{"compound": "2×1-reconstructed clean Si(001)", "system": "reaction NH3(g) → NH2* + H* (dissociative adsorption) at neighbouring atoms of two dimers in one row (bare Ge and bare Ge), slab model with a 2.36 nm² lateral cell", "method": "HSE06-D3(BJ)//r2SCAN+rVV10", "remark": "r2SCAN+rVV10 missed its lab check on barriers; a state with two lone dangling bonds may have a lower, spin-polarized form", "transition-state energy (relative to the separated reactants) [eV]": 0.11, "reverse barrier [eV]": 0.96}